[r²SCAN] BaCoIn3 in Pm-3m, cubic: computed energy gap = 0.0 eV
[r²SCAN] Cs3NdNb2O8 in P-3m1, trigonal: density of states effective mass for electrons = 1.6 m_e, 300 K effective density of conduction-band states N_C = 4.9e+19 cm^-3, energy separation to the next conduction band = 0.00 eV, hole effective mass m_h* = 5.8 m_e, DOS effective mass m*_DOS (holes) = 12 m_e, effective density of states at the valence band edge at room temperature = 1e+21 cm^-3
[r²SCAN] SrMgIn2 in Cmcm: zz component of the Sr electric-field-gradient tensor in its principal axis system = 2.26 ×10²¹ V/m², asymmetry parameter η of the Sr EFG tensor = 0.23, magnitude of e²qQ/h at the Sr site = 16.7 MHz, highest-frequency Sr NQR line = 2.77 MHz, zz component of the Mg electric-field-gradient tensor in its principal axis system = 0.14 ×10²¹ V/m², asymmetry parameter η of the Mg EFG tensor = 0.64
[r²SCAN+U shifted to the HSE06 gap] BaCaNiF7 in P21/c, monoclinic: long-wavelength refractive index = 1.58, high-frequency dielectric constant ε_∞ = 2.50, refractive index n (λ = 589 nm) = 1.61, Δn (long-wavelength limit) = 0.105, birefringence at a wavelength of 589 nm = 0.121, ν_d = 31
[r²SCAN shifted to the HSE06 gap] YAc(BO3)2 in C2/c, monoclinic: long-wavelength refractive index = 1.79, high-frequency dielectric constant ε_∞ = 3.20, refractive index n (λ = 589 nm) = 1.81, Δn (long-wavelength limit) = 0.075, birefringence at a wavelength of 589 nm = 0.079, ν_d = 62
[r²SCAN shifted to the HSE06 gap] YVRh2Bi2 in Pmn21, orthorhombic: refractive index along the a axis at 589 nm = 5.44, refractive index along the b axis at 589 nm = 5.57, RI at 589 nm (along c) = 5.01
[r²SCAN+U] Bi2CoRuO8 in Cmmm, orthorhombic: enthalpy of formation = -1.1 eV atom⁻¹
[r²SCAN+rVV10] Ba2CeGaS5 in Cmc21: zz component of the Ga electric-field-gradient tensor in its principal axis system = -6.01 ×10²¹ V/m², asymmetry parameter η of the Ga EFG tensor = 0.16, magnitude of e²qQ/h at the Ga site = 24.8 MHz, highest-frequency Ga NQR line = 12.5 MHz
[r²SCAN+rVV10] Mg2SnBi in P4/mmm, tetragonal: number of electrons in occupied 5s states per Sn atom = 1.8, barycentre of the filled part of the Sn 5s band referenced to the Fermi energy = -7.13 eV, number of electrons in occupied 5p states per Sn atom = 3.3, barycentre of the filled part of the Sn 5p band referenced to the Fermi energy = -2.90 eV, number of electrons in occupied 6s states per Bi atom = 1.9, barycentre of the filled part of the Bi 6s band referenced to the Fermi energy = -11.31 eV
[HSE] TiRuIrIn in F-43m, cubic: computed energy gap = 0.2 eV
[r²SCAN] W3Mo4 in I4/mmm, tetragonal: avg. Bader charge (W) = -0.08 e, avg. Bader charge (Mo) = 0.06 e
[r²SCAN] Y2RuPt3Ga4 in P-4m2, tetragonal: B_0 = 141 GPa